DFT results

Within DFT (r2SCAN), Mg2Co3Ga in R-3m (+2% biaxial strain in the (0001) plane) is found to have a cell length a of 4.994 Å, a c-axis lattice parameter of 11.97 Å, a crystallographic density D_x of 5.684 g/cc, a mean nearest-neighbour distance of 2.604 Å, a shortest Ga nearest-neighbour distance of 2.462 Å and a longest Ga bond length in the first coordination shell of 2.462 Å.

Sr2AlAsO6 in Fm-3m (+1% uniaxial strain along [111]) was studied in DFT (r2SCAN), where its cell length a equals 7.561 Å, its crystallographic density D_x equals 5.733 g/cc, its mean nearest-neighbour distance equals 2.020 Å, its shortest Sr nearest-neighbour distance equals 2.663 Å, its longest Sr bond length in the first coordination shell equals 2.688 Å and its ⟨ε_⊥⟩ equals -0.144 %.

Within DFT (PBEsol), ScTiMn4 in F-43m (-2% biaxial strain in the (111) plane) is found to have a cell length a of 6.714 Å, a crystallographic density D_x of 6.868 g/cc, a mean nearest-neighbour distance of 2.482 Å, a shortest Ti nearest-neighbour distance of 2.749 Å, a longest Ti bond length in the first coordination shell of 2.974 Å and a strain perpendicular to the (111) plane of 2.499 %.

MgZn3O4 in R-3m was studied in DFT (r2SCAN), where its cell length a equals 3.012 Å, its c-axis lattice parameter equals 29.47 Å, its crystallographic density D_x equals 6.121 g/cc and its mean nearest-neighbour distance equals 2.122 Å.

TaMo5 in P2/m (-1% uniaxial strain along [100]) was studied in DFT (r2SCAN), where its cell length a equals 4.438 Å, its b lattice parameter equals 4.510 Å, its c-axis lattice parameter equals 5.263 Å, its crystallographic density D_x equals 11.49 g/cc, its mean nearest-neighbour distance equals 2.719 Å and its shortest Ta nearest-neighbour distance equals 2.743 Å.

Within DFT (r2SCAN), KHClI in Pm is found to have a cell length a of 4.876 Å, a b lattice parameter of 4.657 Å, a c-axis lattice parameter of 6.657 Å, a crystallographic density D_x of 2.266 g/cc, a mean nearest-neighbour distance of 2.074 Å and a conventional unit-cell parameter β of 101.1 °.

Within DFT (PBEsol), ordered Ba0.5Sr0.25Ca0.25 in Imm2 is found to have a cell length a of 6.621 Å, a b lattice parameter of 6.621 Å, a c-axis lattice parameter of 9.365 Å, a crystallographic density D_x of 3.255 g/cc, a mean nearest-neighbour distance of 4.054 Å and a mean bond length at the Sr site for 8-fold coordination of 4.055 Å.

Within DFT (r2SCAN), FrAgF5 in C2/m (remark: doubtful: two programs disagree under PBEsol) is found to have a cell length a of 11.22 Å.